FeScO2 [R-3m, rhombohedral] by r2SCAN+U => ρ 4.23 g cm⁻³, ΔE vs. competing phases 211 meV/atom, total DOS at the Fermi energy 0.06 per eV per atom
TaNbS [P4mm, tetragonal] by r2SCAN+rVV10 => ρ 9.94 g cm⁻³, ΔE vs. competing phases 45 meV/atom, cohesion energy 6.81 eV per atom, total DOS at the Fermi energy 0.63 per eV per atom
TaOsSb [F-43m] by GGA-PBE => ρ 13.55 g cm⁻³, cohesion energy 6.63 eV per atom
Ca2MgNi2 [P4/mbm, tetragonal] by r²SCAN => ρ 3.48 g cm⁻³, cohesion energy 3.06 eV per atom, total DOS at the Fermi energy 0.67 per eV per atom
KBiFe2O5 [Pbcn, orthorhombic] by r2SCAN+rVV10 => ρ 5.50 g cm⁻³, ΔE vs. competing phases -10 meV/atom, cohesion energy 4.75 eV per atom
RbLuO2 [P6_3/mmc, hexagonal] by GGA-PBE => ρ 7.28 g cm⁻³, ΔE vs. competing phases -64 meV/atom, cohesion energy 5.45 eV per atom; vs observed: RbLuO2 (R-3m): density = 7.6 g/cm³
SrCrTeO6 [C2/c] by r2SCAN+U+rVV10 => ρ 4.99 g cm⁻³, ΔE vs. competing phases 17 meV/atom
Cu3O4 [Fm-3m, cubic] by r²SCAN => ρ 4.83 g cm⁻³, ΔE vs. competing phases 179 meV/atom, cohesion energy 3.78 eV per atom, total DOS at the Fermi energy 0.30 per eV per atom
LiPaO3 [Pmmn, orthorhombic] by r²SCAN => ρ 7.99 g cm⁻³, cohesion energy 6.66 eV per atom
BaLaMgRuO6 [F-43m] by r²SCAN => ρ 6.57 g cm⁻³, ΔE vs. competing phases 33 meV/atom, cohesion energy 5.74 eV per atom
Mn3OF4 [C2/c, monoclinic] by r2SCAN+U => ρ 4.15 g cm⁻³, ΔE vs. competing phases 40 meV/atom
Ag2MnOF4 [P4/m] by r2SCAN+U => ρ 5.52 g cm⁻³, ΔE vs. competing phases 83 meV/atom
MnCuP [Pnma, orthorhombic] by r2SCAN+rVV10 => ρ 6.24 g cm⁻³, ΔE vs. competing phases 6 meV/atom, cohesion energy 4.10 eV per atom, total DOS at the Fermi energy 0.02 per eV per atom
double perovskite Cs2NaInF6 by r²SCAN => ρ 4.90 g cm⁻³, ΔE vs. competing phases -42 meV/atom, cohesion energy 4.03 eV per atom; vs observed: density = 4.87 g/cm³ (K2NaCrF6 type, X-ray density)
Co3BeP2 [P2_1, monoclinic], non-spin-polarized by r²SCAN => ρ 6.93 g cm⁻³, cohesion energy 4.46 eV per atom, total DOS at the Fermi energy 0.186 per eV per atom
LiB [P6_3/mmc, hexagonal] by r²SCAN => ρ 1.36 g cm⁻³, ΔE vs. competing phases 22 meV/atom, cohesion energy 4.10 eV per atom, total DOS at the Fermi energy 0.17 per eV per atom
Pb2ThSi2O8 [P3] by r²SCAN => ρ 6.95 g cm⁻³, ΔE vs. competing phases 64 meV/atom, cohesion energy 6.08 eV per atom
CsLaSe2 [R-3m, rhombohedral] by r²SCAN => ρ 4.89 g cm⁻³, ΔE vs. competing phases -118 meV/atom, cohesion energy 4.51 eV per atom
NiThO3 [Pm-3m] by r2SCAN+U+rVV10 => ρ 10.02 g cm⁻³, ΔE vs. competing phases 415 meV/atom
Re6BeB2 [Pbcn, orthorhombic] by r²SCAN => ρ 18.16 g cm⁻³, ΔE vs. competing phases 22 meV/atom, cohesion energy 7.09 eV per atom, total DOS at the Fermi energy 0.44 per eV per atom
Ni3Sn10As10 [P3m1, trigonal] by r²SCAN => ρ 6.96 g cm⁻³, ΔE vs. competing phases 98 meV/atom, cohesion energy 3.31 eV per atom, total DOS at the Fermi energy 0.36 per eV per atom
KAu2As [I4_1/amd, tetragonal] by r2SCAN+rVV10 => ρ 6.78 g cm⁻³, cohesion energy 3.15 eV per atom, total DOS at the Fermi energy 0.066 per eV per atom
RbICl [I4/mmm] by GGA-PBE => ρ 2.45 g cm⁻³, cohesion energy 2.46 eV per atom
LaCo5Si3 [Cmcm, orthorhombic] by r²SCAN => ρ 6.86 g cm⁻³
Cs2CuMnF6 [I4/mmm, tetragonal] by r2SCAN+rVV10 => ρ 5.38 g cm⁻³, ΔE vs. competing phases 48 meV/atom, cohesion energy 4.16 eV per atom, total DOS at the Fermi energy 0.15 per eV per atom
double perovskite NiMnIn2O6 by r2SCAN+U => ρ 7.00 g cm⁻³, ΔE vs. competing phases 43 meV/atom
Ca2TiReO6 [P21/m] by r²SCAN => ρ 5.96 g cm⁻³, cohesion energy 6.23 eV per atom
Mg2In5Bi [P4/mmm, tetragonal] by GGA-PBE => ρ 6.52 g cm⁻³, cohesion energy 2.16 eV per atom, total DOS at the Fermi energy 0.47 per eV per atom
LiPtAl2 [Fm-3m, cubic] by r²SCAN => ρ 7.69 g cm⁻³, cohesion energy 4.50 eV per atom, total DOS at the Fermi energy 0.23 per eV per atom
LuO(OH) [Pnma, orthorhombic] by r2SCAN+D4 => ρ 8.56 g cm⁻³
CuMnOF2 [C2, monoclinic] by r2SCAN+rVV10 => ρ 4.64 g cm⁻³, ΔE vs. competing phases 109 meV/atom, cohesion energy 4.40 eV per atom
FeNiP [P4/nmm, tetragonal] by r2SCAN+rVV10 => ρ 7.15 g cm⁻³, ΔE vs. competing phases 33 meV/atom, cohesion energy 4.88 eV per atom, total DOS at the Fermi energy 0.30 per eV per atom